Relaxed structures from a DFT study of these cases:
- P on Si's site with added H near the interface of Si2N2O on Si(001)
- P on Si's site near the interface of Si2N2O on Si(001)

They can include metastable forms and reference structures, such as a clean host or a free molecule. Learned potentials proposed many of the starting structures, and made any amorphous part.

A periodic cell (H8N50O25PSi160, charge -1), relaxed in r2SCAN:
244
Lattice="11.5491 0 0 0 11.5491 0 -0.0578 0.2343 28.0609" pbc="T T T"
O 7.355 7.472 0.101
N 11.325 0.233 0.168
N 3.5 3.33 0.352
Si 9.493 3.912 0.725
Si 6.539 11.484 0.68
Si 1.383 0.33 0.895
Si 5.1 3.694 0.923
Si 5.893 7.626 0.873
Si 1.363 7.766 0.912
Si 9.7 0.097 0.99
Si 10.482 7.804 0.993
Si 2.079 4.021 1.143
Si 1.899 9.806 2.038
Si 5.816 1.808 2.105
Si 9.629 5.867 2.078
Si 5.964 9.641 2.099
Si 9.529 2.062 2.249
Si 5.592 5.701 2.187
Si 9.756 9.67 2.251
Si 1.676 2.083 2.411
Si 1.926 5.979 2.364
Si 7.651 5.81 3.442
Si 3.902 9.752 3.373
Si 3.81 1.917 3.486
Si 7.627 1.986 3.588
Si 11.479 5.771 3.593
Si 7.789 9.614 3.57
Si 0.094 9.742 3.615
Si 11.364 2.034 3.738
Si 3.831 5.925 3.689
Si 3.834 0.04 4.883
Si 3.836 3.879 4.874
Si 7.676 3.933 4.896
Si 7.691 7.698 4.915
Si -0.009 7.757 4.917
Si 3.875 7.893 4.916
Si 7.702 11.578 4.911
Si 11.516 0.071 5.013
Si 11.481 3.941 5.045
Si 1.932 0.067 6.295
Si 5.761 0.057 6.257
Si 1.93 3.892 6.273
Si 5.748 3.932 6.25
Si 9.548 3.927 6.336
Si 9.617 7.74 6.3
Si 1.93 7.779 6.271
Si 5.777 7.796 6.3
Si 9.582 11.591 6.335
Si 5.767 2.003 7.609
Si 1.94 5.824 7.612
Si 5.743 5.838 7.633
Si 1.907 9.693 7.649
Si 1.928 1.991 7.651
Si 9.589 1.989 7.669
Si 9.594 5.83 7.69
Si 5.77 9.716 7.657
Si 9.589 9.666 7.673
Si -0.009 1.997 9.002
Si 3.855 2.017 8.995
Si 7.663 1.996 9.018
Si 0.016 5.795 8.991
Si 3.827 5.812 9.009
Si 7.654 5.821 9.025
Si -0.009 9.691 9.018
Si 3.838 9.704 9.012
Si 7.673 9.703 9.038
Si 0.004 7.725 10.324
Si 3.83 7.748 10.331
Si 0 0.095 10.376
Si 3.848 0.111 10.356
Si 7.681 0.096 10.395
Si 0.006 3.889 10.414
Si 3.823 3.902 10.416
Si 7.669 3.89 10.423
Si 7.65 7.752 10.357
Si 9.615 7.725 11.642
Si 9.623 0.104 11.728
Si 1.943 0.159 11.731
Si 5.725 7.705 11.704
Si 1.917 7.755 11.688
Si 5.747 11.643 11.739
Si 1.917 3.902 11.822
Si 5.734 3.873 11.789
Si 9.619 3.886 11.769
Si 1.903 9.736 12.951
Si 5.7 9.659 12.978
Si 9.626 9.653 12.951
Si 5.747 5.802 13.119
Si 1.927 5.873 13.114
Si 9.58 5.855 13.065
Si 5.744 1.967 13.191
Si 9.667 1.979 13.184
Si 1.909 1.993 13.265
Si 7.668 9.541 14.211
Si 3.773 9.687 14.327
Si 0.001 9.824 14.284
Si 11.501 5.989 14.397
Si 7.726 1.937 14.541
Si 3.849 5.785 14.515
Si 7.678 5.774 14.478
Si -0.012 2.045 14.728
P 3.825 1.969 14.682
Si 7.662 11.372 15.595
Si 7.6 7.748 15.738
Si 3.778 7.795 15.726
Si -0.019 7.998 15.672
Si 7.817 3.888 15.912
Si 0.009 4.19 15.862
Si 3.795 11.435 15.893
Si 11.435 11.492 15.945
Si 3.778 4.011 16.102
Si 9.559 8.22 16.912
Si 5.847 10.704 16.888
Si 1.854 7.882 17.085
Si 5.647 8.182 17.059
Si 5.885 3.655 17.218
Si 9.364 11.12 17.168
Si 9.736 4.424 17.323
Si 1.795 4.669 17.335
Si 1.815 11.128 17.255
O 9.286 1.01 18.006
N 1.677 6.328 18.045
N 1.917 9.468 17.984
N 9.097 9.592 18.058
N 6.083 2.192 18.27
H 10.075 3.359 18.293
O 5.316 7.279 18.437
O 1.497 3.532 18.509
Si 9.766 6.585 18.472
N 1.926 0.675 18.608
N 6.287 4.693 18.617
Si 6.152 0.497 18.726
N 8.254 7.157 19.1
Si 1.726 2.222 19.421
Si 5.494 5.983 19.418
Si 8.846 1.466 19.485
Si 6.635 3.271 19.504
Si 8.295 8.853 19.48
N 4.852 11.219 19.608
Si 3.312 0.354 19.713
Si 1.107 6.571 19.693
N 11.012 7.054 19.661
Si 1.655 9.468 19.686
N 7.497 0.481 19.877
H 7.911 6.678 19.927
O 6.811 9.391 19.935
N 3.37 2.061 19.968
N 8.235 3.024 19.969
N 4.099 5.147 20.001
O 0.074 9.666 20.026
N 2.101 7.925 20.349
O 10.119 1.178 20.448
N 2.514 10.642 20.611
Si 4.113 3.424 20.666
Si 10.842 8.416 20.726
Si 5.507 10.016 20.75
O 5.706 3.133 20.847
N 1.33 5.326 20.794
O 6.263 6.475 20.831
N 0.804 2.498 20.94
N 9.222 8.799 20.948
Si 2.991 5.482 21.247
N 4.724 8.595 21.436
Si 7.49 0.341 21.593
Si 10.842 2.077 21.593
Si 8.425 3.272 21.684
O 10.037 3.504 21.789
Si 1.334 3.911 21.789
Si 3.072 8.138 21.814
N 3.051 3.886 21.879
N 6.023 11.139 21.99
H 7.685 4.444 22.128
Si 5.905 7.454 22.107
O -0.025 8.217 22.192
Si 2.415 10.786 22.284
N 8.71 10.985 22.342
N 8.032 1.777 22.491
N 3.05 6.589 22.524
Si 8.679 9.3 22.487
O 3.607 0.189 22.723
N 7.163 8.481 22.749
O 1.066 11.427 22.847
N 2.591 9.268 22.994
Si 5.128 0.33 23.22
N 10.746 1.431 23.216
Si 9.131 0.723 23.413
N 5.163 2.042 23.381
H 6.043 2.538 23.427
N 0.801 4.264 23.439
N 5.378 6.388 23.465
H 6.782 8.81 23.638
Si 11.096 8.084 23.752
Si 0.806 1.091 23.893
O 7.943 6.065 23.86
N 10.531 6.505 23.935
N 9.727 9.131 23.921
N 2.194 2.129 23.959
Si 3.772 5.978 23.995
Si 3.869 2.609 24.303
N 3.49 4.318 24.444
Si 11.315 5.108 24.427
Si 6.524 5.969 24.611
Si 1.884 3.682 24.674
Si 2.195 9.368 24.651
Si 9.206 5.948 24.819
N 5.401 11.358 24.815
N 0.877 8.225 24.851
N 8.513 11.572 24.906
N 9.868 4.359 25.013
H 1.784 10.705 24.956
H 5.22 10.41 25.119
O 6.547 4.468 25.222
Si 9.199 10.041 25.286
N 3.208 6.792 25.41
O 0.559 0.718 25.453
O 3.457 9.302 25.743
O 6.434 7.114 25.772
N 0.67 5.537 25.874
Si 1.511 6.989 25.88
N 4.12 2.073 25.968
Si 5.412 0.972 26.075
N 6.855 1.956 26.141
O 8.069 9.196 26.11
O 8.915 6.691 26.235
N 9.787 1.745 26.318
N 1.625 3.241 26.336
O 10.409 10.496 26.282
Si 8.252 0.985 26.373
Si 9.755 3.44 26.445
Si 10.972 0.484 26.548
Si 6.87 3.623 26.599
Si 7.698 7.707 26.606
Si 3.552 7.948 26.657
Si 2.935 2.432 27.146
Si 0.794 4.422 27.264
N 8.364 3.888 27.361
N 1.991 7.675 27.394
O 5.447 11.653 27.46
O 5.771 4.234 27.573
H 10.018 8.186 27.642
N 10.782 3.988 27.691
O 4.722 8.023 27.731
O 2.401 1.008 27.78
N 8.14 0.288 28.002

A periodic cell (H8N50O25PSi160, net moment 1 μB), relaxed in r2SCAN:
244
Lattice="11.5491 0 0 0 11.5491 0 -0.0578 0.2343 28.0609" pbc="T T T"
O 7.356 7.471 0.103
N 11.326 0.232 0.17
N 3.501 3.331 0.36
Si 9.492 3.912 0.72
Si 6.538 11.483 0.675
Si 1.382 0.332 0.893
Si 5.101 3.697 0.923
Si 5.893 7.627 0.868
Si 1.366 7.766 0.911
Si 9.7 0.097 0.986
Si 10.481 7.804 0.993
Si 2.076 4.022 1.142
Si 1.901 9.807 2.039
Si 5.817 1.808 2.104
Si 9.626 5.867 2.08
Si 5.967 9.64 2.099
Si 9.528 2.061 2.249
Si 5.59 5.705 2.188
Si 9.759 9.671 2.251
Si 1.674 2.083 2.412
Si 1.927 5.978 2.366
Si 7.65 5.809 3.447
Si 3.902 9.752 3.376
Si 3.811 1.913 3.484
Si 7.628 1.984 3.59
Si 11.479 5.768 3.595
Si 7.791 9.612 3.571
Si 0.095 9.742 3.615
Si 11.362 2.036 3.74
Si 3.831 5.924 3.691
Si 3.834 0.04 4.883
Si 3.838 3.876 4.87
Si 7.677 3.931 4.897
Si 7.692 7.696 4.915
Si -0.009 7.756 4.914
Si 3.874 7.891 4.915
Si 7.704 11.576 4.91
Si 11.516 0.07 5.012
Si 11.481 3.94 5.047
Si 5.749 3.93 6.249
Si 1.932 0.065 6.293
Si 5.763 0.054 6.255
Si 1.933 3.888 6.27
Si 9.548 3.926 6.337
Si 9.618 7.736 6.3
Si 1.929 7.777 6.27
Si 5.777 7.794 6.299
Si 9.584 11.588 6.335
Si 1.929 1.99 7.65
Si 5.769 2.002 7.608
Si 1.943 5.82 7.611
Si 5.744 5.834 7.635
Si 9.589 1.987 7.668
Si 9.596 5.826 7.695
Si 1.906 9.691 7.651
Si 5.772 9.715 7.659
Si 9.591 9.664 7.679
Si -0.009 1.993 8.999
Si 3.855 2.015 8.991
Si 7.664 1.995 9.015
Si 0.021 5.788 8.991
Si 3.829 5.811 9.009
Si 7.655 5.819 9.029
Si -0.008 9.687 9.022
Si 3.838 9.702 9.012
Si 7.673 9.702 9.043
Si 0.006 7.716 10.322
Si 3.83 7.745 10.33
Si 0 0.093 10.374
Si 3.849 0.112 10.354
Si 7.683 0.097 10.394
Si 0.008 3.883 10.413
Si 3.825 3.898 10.412
Si 7.67 3.886 10.422
Si 7.65 7.751 10.358
Si 9.617 7.721 11.639
Si 9.625 0.101 11.73
Si 1.943 0.152 11.73
Si 5.725 7.703 11.706
Si 1.919 7.75 11.688
Si 5.748 11.639 11.741
Si 1.921 3.896 11.827
Si 5.733 3.87 11.791
Si 9.62 3.886 11.771
Si 9.629 9.65 12.949
Si 1.904 9.729 12.952
Si 5.704 9.655 12.979
Si 5.745 5.8 13.122
Si 1.923 5.871 13.117
Si 9.578 5.855 13.066
Si 5.745 1.962 13.198
Si 9.67 1.977 13.182
Si 1.916 1.985 13.273
Si 7.672 9.537 14.207
Si 3.776 9.68 14.324
Si 0.002 9.824 14.283
Si 11.496 5.992 14.396
Si 7.732 1.934 14.538
Si 3.845 5.783 14.514
Si 7.677 5.772 14.476
Si -0.011 2.045 14.724
P 3.831 1.96 14.676
Si 7.665 11.365 15.593
Si 7.601 7.747 15.738
Si 3.775 7.793 15.727
Si -0.02 8 15.673
Si 7.815 3.887 15.912
Si 0.007 4.196 15.863
Si 3.794 11.428 15.887
Si 11.434 11.492 15.945
Si 3.773 4.009 16.106
Si 9.558 8.22 16.915
Si 5.85 10.705 16.89
Si 1.851 7.883 17.09
Si 5.646 8.181 17.06
Si 5.884 3.659 17.224
Si 9.363 11.12 17.173
Si 9.735 4.42 17.328
Si 1.793 4.673 17.343
Si 1.814 11.129 17.259
O 9.284 1.012 18.002
N 1.674 6.331 18.045
N 1.916 9.47 17.98
N 9.097 9.591 18.056
N 6.081 2.195 18.266
H 10.08 3.35 18.289
O 5.315 7.28 18.434
O 1.49 3.531 18.506
Si 9.766 6.584 18.476
N 1.928 0.679 18.603
N 6.288 4.696 18.615
Si 6.152 0.5 18.73
N 8.253 7.157 19.097
Si 1.724 2.224 19.423
Si 5.492 5.986 19.422
Si 8.847 1.468 19.485
Si 6.636 3.273 19.505
Si 8.293 8.853 19.482
N 4.851 11.22 19.604
Si 3.312 0.357 19.713
Si 1.106 6.573 19.698
N 11.009 7.054 19.661
Si 1.653 9.47 19.687
N 7.497 0.483 19.875
H 7.907 6.679 19.924
O 6.808 9.393 19.927
N 3.37 2.064 19.965
N 8.236 3.027 19.966
N 4.098 5.148 19.999
O 0.071 9.665 20.018
N 2.1 7.928 20.348
O 10.121 1.179 20.444
N 2.51 10.646 20.608
Si 4.113 3.425 20.666
Si 10.839 8.418 20.726
Si 5.506 10.017 20.749
O 5.706 3.134 20.845
N 1.331 5.326 20.793
O 6.264 6.478 20.83
N 0.804 2.498 20.941
N 9.22 8.8 20.947
Si 2.992 5.483 21.249
N 4.723 8.595 21.433
Si 7.491 0.343 21.593
Si 10.842 2.076 21.593
Si 8.427 3.275 21.684
O 10.039 3.505 21.786
Si 1.334 3.911 21.791
Si 3.072 8.139 21.815
N 3.051 3.887 21.879
N 6.023 11.141 21.987
H 7.686 4.448 22.125
Si 5.904 7.455 22.108
O -0.026 8.22 22.191
Si 2.415 10.789 22.283
N 8.711 10.986 22.341
N 8.033 1.779 22.488
N 3.049 6.591 22.523
Si 8.678 9.302 22.489
O 3.607 0.195 22.714
N 7.16 8.484 22.748
O 1.066 11.429 22.847
N 2.593 9.272 22.993
Si 5.127 0.332 23.217
N 10.747 1.432 23.216
Si 9.132 0.725 23.413
N 5.165 2.044 23.381
H 6.045 2.539 23.428
N 0.801 4.265 23.44
N 5.377 6.39 23.465
H 6.775 8.82 23.633
Si 11.096 8.085 23.752
Si 0.807 1.093 23.894
O 7.942 6.066 23.861
N 10.53 6.506 23.934
N 9.726 9.131 23.921
N 2.195 2.13 23.961
Si 3.771 5.979 23.996
Si 3.87 2.611 24.303
N 3.491 4.32 24.444
Si 11.313 5.109 24.426
Si 6.523 5.97 24.612
Si 1.885 3.683 24.673
Si 2.195 9.371 24.65
Si 9.206 5.95 24.819
N 5.398 11.359 24.813
N 0.877 8.228 24.85
N 8.514 11.574 24.907
N 9.868 4.36 25.014
H 1.786 10.709 24.955
H 5.216 10.411 25.115
O 6.547 4.469 25.224
Si 9.198 10.042 25.286
N 3.207 6.793 25.411
O 0.56 0.722 25.455
O 3.456 9.304 25.744
O 6.432 7.115 25.774
N 0.667 5.54 25.875
Si 1.509 6.991 25.878
N 4.122 2.077 25.97
Si 5.411 0.972 26.073
N 6.855 1.956 26.146
O 8.069 9.198 26.114
O 8.915 6.693 26.236
N 9.787 1.745 26.324
N 1.627 3.244 26.339
O 10.408 10.497 26.285
Si 8.251 0.986 26.372
Si 9.755 3.441 26.444
Si 10.972 0.485 26.547
Si 6.869 3.624 26.599
Si 7.697 7.708 26.605
Si 3.551 7.95 26.655
Si 2.937 2.434 27.146
Si 0.793 4.426 27.261
N 8.364 3.888 27.364
N 1.989 7.677 27.395
O 5.445 11.652 27.459
O 5.775 4.239 27.577
H 10.022 8.181 27.641
N 10.783 3.989 27.694
O 4.718 8.026 27.734
O 2.404 1.012 27.785
N 8.139 0.288 28.005

A periodic cell (H8N50O25PSi160, charge +1), relaxed in r2SCAN:
244
Lattice="11.5491 0 0 0 11.5491 0 -0.0578 0.2343 28.0609" pbc="T T T"
O 7.357 7.473 0.104
N 11.325 0.231 0.172
N 3.5 3.332 0.364
Si 9.491 3.913 0.717
Si 6.539 11.482 0.673
Si 1.38 0.333 0.895
Si 5.101 3.699 0.922
Si 5.894 7.629 0.866
Si 1.364 7.767 0.909
Si 9.7 0.098 0.986
Si 10.477 7.807 0.992
Si 2.074 4.024 1.142
Si 1.897 9.807 2.041
Si 5.814 1.809 2.104
Si 9.621 5.871 2.079
Si 5.964 9.642 2.1
Si 9.525 2.063 2.248
Si 5.586 5.709 2.188
Si 9.757 9.673 2.252
Si 1.67 2.087 2.413
Si 1.921 5.982 2.367
Si 7.645 5.814 3.448
Si 3.899 9.756 3.377
Si 3.807 1.916 3.481
Si 7.624 1.989 3.589
Si 11.471 5.776 3.599
Si 7.788 9.616 3.572
Si 0.091 9.746 3.618
Si 11.357 2.042 3.741
Si 3.826 5.929 3.69
Si 3.828 0.045 4.881
Si 3.833 3.88 4.865
Si 7.672 3.936 4.895
Si 7.685 7.703 4.917
Si 11.53 7.764 4.921
Si 3.867 7.896 4.916
Si 7.699 11.581 4.909
Si 11.51 0.075 5.011
Si 11.474 3.946 5.047
Si 5.743 3.937 6.246
Si 1.925 0.071 6.291
Si 5.757 0.061 6.252
Si 1.928 3.894 6.266
Si 9.541 3.934 6.337
Si 9.604 7.747 6.309
Si 1.923 7.785 6.271
Si 5.77 7.802 6.3
Si 9.578 11.595 6.335
Si 1.921 1.997 7.646
Si 5.762 2.01 7.604
Si 1.938 5.825 7.608
Si 5.736 5.839 7.635
Si 9.581 1.994 7.668
Si 9.587 5.831 7.699
Si 1.897 9.7 7.652
Si 5.763 9.726 7.661
Si 9.577 9.681 7.693
Si -0.017 2 8.995
Si 3.847 2.023 8.985
Si 7.654 2.006 9.013
Si 0.016 5.795 8.987
Si 3.822 5.82 9.008
Si 7.645 5.828 9.034
Si -0.015 9.694 9.026
Si 3.829 9.711 9.013
Si 7.654 9.724 9.059
Si 0.003 7.721 10.319
Si 3.826 7.754 10.328
Si -0.015 0.102 10.371
Si 3.837 0.126 10.354
Si 7.662 0.126 10.414
Si -0.003 3.889 10.407
Si 3.817 3.904 10.407
Si 7.661 3.892 10.422
Si 7.647 7.763 10.356
Si 9.614 7.729 11.634
Si 9.616 0.106 11.732
Si 1.93 0.153 11.727
Si 5.723 7.721 11.7
Si 1.917 7.757 11.685
Si 5.715 0.112 11.771
Si 1.91 3.906 11.821
Si 5.719 3.891 11.797
Si 9.613 3.897 11.77
Si 9.628 9.654 12.946
Si 1.9 9.733 12.954
Si 5.705 9.665 12.985
Si 5.754 5.822 13.118
Si 1.913 5.879 13.115
Si 9.573 5.865 13.061
Si 5.73 2.003 13.249
Si 9.661 1.984 13.176
Si 1.891 1.994 13.268
Si 7.674 9.541 14.206
Si 3.776 9.688 14.319
Si -0.002 9.825 14.283
Si 11.488 5.999 14.392
Si 3.849 5.803 14.491
Si 7.679 5.782 14.477
Si 7.738 1.941 14.554
Si -0.027 2.041 14.72
P 3.796 1.975 14.695
Si 7.671 11.364 15.595
Si 3.776 7.802 15.733
Si 7.602 7.756 15.74
Si -0.024 8.001 15.674
Si 7.831 3.898 15.914
Si -0.01 4.2 15.853
Si 3.798 11.429 15.9
Si 11.431 11.489 15.948
Si 3.817 4 16.072
Si 9.558 8.222 16.918
Si 5.861 10.708 16.898
Si 1.851 7.873 17.084
Si 5.651 8.181 17.068
Si 5.916 3.65 17.23
Si 9.365 11.121 17.182
Si 9.739 4.419 17.341
Si 1.775 4.645 17.332
Si 1.807 11.123 17.269
O 9.285 1.014 18.001
N 1.692 6.304 18.026
N 1.919 9.461 17.973
N 9.101 9.591 18.056
N 6.09 2.191 18.264
H 10.091 3.341 18.288
O 5.317 7.269 18.429
O 1.49 3.505 18.488
Si 9.773 6.584 18.476
N 1.931 0.671 18.603
N 6.295 4.692 18.614
Si 6.16 0.497 18.74
N 8.26 7.153 19.094
Si 1.726 2.212 19.431
Si 5.498 5.98 19.428
Si 8.854 1.466 19.491
Si 6.643 3.268 19.511
Si 8.3 8.849 19.488
N 11.025 7.047 19.646
N 4.859 11.213 19.603
Si 3.319 0.348 19.717
Si 1.12 6.558 19.691
Si 1.66 9.46 19.685
N 7.505 0.481 19.877
H 7.912 6.674 19.921
O 6.814 9.389 19.921
N 3.376 2.058 19.96
N 8.244 3.026 19.967
N 4.105 5.138 19.997
O 0.078 9.654 20.01
N 2.111 7.915 20.335
O 10.132 1.173 20.44
N 2.516 10.636 20.604
Si 4.118 3.415 20.67
Si 10.85 8.408 20.725
O 5.712 3.124 20.845
N 1.34 5.312 20.784
O 6.273 6.473 20.828
Si 5.514 10.009 20.755
N 0.81 2.491 20.94
N 9.23 8.79 20.946
Si 2.999 5.474 21.25
N 4.73 8.586 21.43
Si 7.497 0.338 21.597
Si 10.848 2.068 21.596
Si 8.435 3.272 21.69
O 10.048 3.499 21.783
Si 1.34 3.903 21.795
Si 3.079 8.132 21.813
N 3.058 3.878 21.88
N 6.028 11.137 21.988
H 7.693 4.445 22.128
Si 5.91 7.448 22.112
O -0.017 8.206 22.187
Si 2.419 10.783 22.281
N 8.719 10.98 22.338
N 8.042 1.774 22.488
N 3.052 6.584 22.521
Si 8.687 9.296 22.49
O 3.613 0.193 22.7
N 7.166 8.482 22.743
O 1.071 11.427 22.841
N 2.598 9.265 22.988
Si 5.129 0.33 23.217
N 10.752 1.426 23.217
Si 9.139 0.718 23.415
N 5.167 2.042 23.381
H 6.049 2.534 23.441
N 0.804 4.26 23.438
N 5.38 6.386 23.465
H 6.78 8.823 23.626
Si 11.101 8.078 23.75
Si 0.813 1.086 23.896
O 7.943 6.064 23.862
N 10.532 6.501 23.932
N 9.734 9.127 23.919
N 2.199 2.126 23.962
Si 3.774 5.975 23.998
Si 3.873 2.609 24.306
N 3.492 4.317 24.445
Si 11.315 5.104 24.424
Si 6.525 5.965 24.615
Si 2.198 9.365 24.647
Si 1.887 3.679 24.676
Si 9.207 5.946 24.82
N 0.882 8.221 24.846
N 5.395 11.355 24.812
H 1.788 10.704 24.946
N 8.517 11.567 24.906
N 9.869 4.355 25.013
H 5.217 10.406 25.114
O 6.547 4.463 25.223
Si 9.203 10.036 25.286
N 3.21 6.79 25.412
O 0.564 0.714 25.456
O 3.458 9.302 25.741
O 6.431 7.108 25.779
N 0.671 5.534 25.872
Si 1.512 6.986 25.877
N 4.124 2.075 25.973
Si 5.411 0.968 26.073
N 6.856 1.95 26.145
O 8.072 9.191 26.109
O 8.917 6.687 26.239
N 9.789 1.74 26.324
N 1.628 3.24 26.341
O 10.41 10.492 26.287
Si 8.253 0.981 26.371
Si 9.757 3.436 26.444
Si 10.974 0.48 26.547
Si 6.869 3.619 26.599
Si 7.698 7.704 26.605
Si 3.552 7.949 26.655
Si 2.939 2.432 27.149
Si 0.793 4.422 27.26
N 8.364 3.883 27.364
N 1.989 7.674 27.394
O 5.444 11.646 27.46
O 5.777 4.236 27.578
H 10.017 8.183 27.641
N 10.783 3.987 27.695
O 4.716 8.027 27.737
O 2.406 1.011 27.793
N 8.139 0.286 28.006

A periodic cell (H8N50O25PSi160, charge +1), relaxed in HSE06:
244
Lattice="11.5491 0 0 0 11.5491 0 -0.0578 0.2343 28.0609" pbc="T T T"
O 7.344 7.486 0.094
N 11.327 0.227 0.167
N 3.506 3.324 0.373
Si 9.503 3.912 0.725
Si 6.547 11.496 0.674
Si 1.379 0.33 0.893
Si 5.101 3.692 0.94
Si 5.885 7.633 0.86
Si 1.361 7.759 0.908
Si 9.705 0.101 0.979
Si 10.475 7.805 1.01
Si 2.081 4.017 1.144
Si 1.891 9.802 2.041
Si 5.82 1.807 2.122
Si 9.624 5.867 2.093
Si 5.963 9.648 2.095
Si 5.585 5.713 2.192
Si 9.532 2.061 2.252
Si 9.758 9.68 2.256
Si 1.673 2.081 2.413
Si 1.921 5.978 2.369
Si 3.897 9.757 3.375
Si 3.808 1.913 3.486
Si 7.644 5.814 3.453
Si 7.633 1.99 3.598
Si 11.474 5.774 3.604
Si 7.786 9.617 3.571
Si 0.091 9.745 3.621
Si 11.362 2.041 3.746
Si 3.826 5.93 3.694
Si 3.828 0.042 4.885
Si 3.834 3.879 4.865
Si 7.674 3.938 4.901
Si 7.686 7.704 4.918
Si 11.53 7.763 4.922
Si 3.865 7.9 4.916
Si 7.701 11.58 4.912
Si 11.512 0.074 5.014
Si 11.478 3.945 5.052
Si 5.743 3.936 6.247
Si 1.926 0.07 6.295
Si 5.758 0.06 6.253
Si 1.931 3.893 6.269
Si 9.543 3.935 6.341
Si 9.604 7.748 6.31
Si 1.923 7.786 6.272
Si 5.769 7.803 6.3
Si 9.579 11.594 6.337
Si 1.922 1.996 7.649
Si 5.762 2.009 7.605
Si 1.938 5.825 7.609
Si 5.736 5.839 7.635
Si 9.581 1.994 7.669
Si 9.587 5.832 7.701
Si 1.897 9.699 7.654
Si 5.764 9.725 7.662
Si 9.578 9.681 7.694
Si -0.016 2 8.996
Si 3.848 2.023 8.987
Si 7.654 2.006 9.014
Si 0.017 5.794 8.987
Si 3.822 5.82 9.008
Si 7.645 5.827 9.034
Si -0.015 9.694 9.027
Si 3.829 9.712 9.013
Si 7.654 9.724 9.059
Si 0.004 7.72 10.318
Si 3.825 7.755 10.326
Si -0.015 0.102 10.372
Si 3.837 0.126 10.354
Si 7.661 0.126 10.414
Si -0.003 3.889 10.407
Si 3.816 3.905 10.406
Si 7.66 3.892 10.423
Si 7.647 7.764 10.355
Si 9.614 7.728 11.632
Si 9.616 0.106 11.732
Si 1.93 0.153 11.726
Si 5.721 7.724 11.696
Si 1.916 7.756 11.684
Si 5.714 0.113 11.771
Si 1.909 3.905 11.821
Si 5.716 3.891 11.796
Si 9.612 3.896 11.769
Si 9.629 9.653 12.945
Si 1.9 9.732 12.951
Si 5.704 9.666 12.984
Si 5.751 5.826 13.112
Si 1.911 5.879 13.113
Si 9.572 5.865 13.059
Si 5.725 2.003 13.249
Si 9.66 1.983 13.175
Si 1.891 1.992 13.269
Si 7.674 9.543 14.201
Si 3.775 9.685 14.317
Si -0.001 9.825 14.281
Si 11.487 6 14.391
Si 3.848 5.804 14.486
Si 7.675 5.788 14.469
Si 7.735 1.943 14.551
Si -0.029 2.039 14.719
P 3.794 1.973 14.692
Si 7.668 11.364 15.591
Si 3.771 7.801 15.732
Si 7.6 7.761 15.734
Si -0.027 8.003 15.673
Si 7.822 3.905 15.904
Si -0.015 4.2 15.85
Si 3.795 11.425 15.897
Si 11.43 11.485 15.948
Si 3.815 3.996 16.062
Si 9.552 8.229 16.916
Si 5.859 10.702 16.895
Si 1.847 7.869 17.087
Si 5.651 8.177 17.061
Si 5.912 3.643 17.228
Si 9.361 11.12 17.177
Si 9.727 4.432 17.326
Si 1.772 4.641 17.328
Si 1.808 11.116 17.275
O 9.283 1.006 18.005
N 1.689 6.299 18.023
N 1.918 9.457 17.975
N 9.1 9.594 18.049
N 6.088 2.186 18.259
H 10.056 3.35 18.274
O 5.324 7.254 18.414
O 1.498 3.492 18.475
Si 9.771 6.592 18.47
N 1.939 0.663 18.609
N 6.289 4.68 18.611
Si 6.158 0.494 18.739
N 8.262 7.162 19.09
Si 1.731 2.209 19.432
Si 5.496 5.972 19.421
Si 8.849 1.461 19.491
Si 6.639 3.258 19.508
Si 8.303 8.856 19.482
N 11.026 7.044 19.639
N 4.861 11.212 19.602
Si 3.321 0.343 19.72
Si 1.12 6.554 19.687
Si 1.666 9.453 19.688
N 7.498 0.483 19.877
H 7.901 6.684 19.909
O 6.819 9.398 19.919
N 3.374 2.052 19.963
N 8.242 3.021 19.96
N 4.105 5.13 19.992
O 0.088 9.646 20.018
N 2.114 7.907 20.332
O 10.127 1.174 20.438
N 2.527 10.626 20.608
Si 4.118 3.414 20.665
Si 10.852 8.401 20.72
O 5.708 3.119 20.84
N 1.345 5.308 20.78
O 6.265 6.472 20.819
Si 5.52 10.014 20.757
N 0.809 2.492 20.934
N 9.235 8.799 20.937
Si 3 5.473 21.243
N 4.734 8.591 21.428
Si 7.496 0.338 21.596
Si 10.846 2.067 21.591
Si 8.436 3.264 21.68
O 10.046 3.494 21.775
Si 1.343 3.899 21.795
Si 3.084 8.133 21.805
N 3.059 3.88 21.876
N 6.027 11.142 21.99
H 7.695 4.436 22.121
Si 5.909 7.446 22.105
O -0.03 8.185 22.184
Si 2.424 10.777 22.287
N 8.714 10.979 22.339
N 8.046 1.769 22.482
N 3.069 6.584 22.509
Si 8.687 9.296 22.481
N 7.17 8.476 22.731
O 3.617 11.727 22.721
O 1.082 11.437 22.837
N 2.589 9.255 22.985
Si 5.132 0.33 23.227
N 10.755 1.422 23.208
Si 9.143 0.718 23.407
N 5.163 2.04 23.388
H 6.041 2.537 23.435
N 0.8 4.26 23.434
N 5.385 6.389 23.465
H 6.786 8.813 23.613
Si 11.093 8.071 23.747
Si 0.815 1.092 23.89
O 7.945 6.054 23.868
N 10.526 6.499 23.949
N 9.733 9.129 23.911
N 2.194 2.139 23.962
Si 3.777 5.978 23.991
Si 3.865 2.611 24.307
N 3.489 4.322 24.441
Si 11.312 5.099 24.423
Si 6.527 5.978 24.62
Si 2.186 9.351 24.643
Si 1.884 3.694 24.682
Si 9.203 5.942 24.832
N 0.874 8.208 24.842
N 5.406 11.363 24.822
H 1.757 10.687 24.932
N 8.528 11.578 24.904
N 9.872 4.357 25.025
H 5.2 10.423 25.132
O 6.547 4.489 25.256
Si 9.209 10.044 25.278
O 0.563 0.713 25.447
N 3.208 6.8 25.4
O 3.438 9.305 25.744
O 6.435 7.138 25.763
N 0.696 5.51 25.857
Si 1.513 6.978 25.868
N 4.126 2.081 25.972
Si 5.421 0.985 26.072
N 6.867 1.963 26.143
O 8.087 9.198 26.108
O 8.905 6.688 26.243
N 9.797 1.744 26.327
N 1.637 3.233 26.344
O 10.413 10.496 26.279
Si 8.261 0.989 26.371
Si 10.976 0.481 26.541
Si 9.764 3.438 26.454
Si 6.881 3.626 26.613
Si 7.697 7.717 26.601
Si 3.54 7.95 26.652
Si 2.943 2.43 27.154
Si 0.803 4.414 27.259
N 8.377 3.882 27.377
N 1.979 7.663 27.39
O 5.454 11.676 27.464
O 5.795 4.22 27.609
N 10.791 3.992 27.699
O 4.7 8.02 27.737
H 10.009 8.172 27.661
O 2.407 1.012 27.798
N 8.144 0.296 28.006
